{"compound": "C18H12N6O4Zn", "space_group": "C2", "method": "r²SCAN+rVV10", "calculated band gap [eV]": 3.62}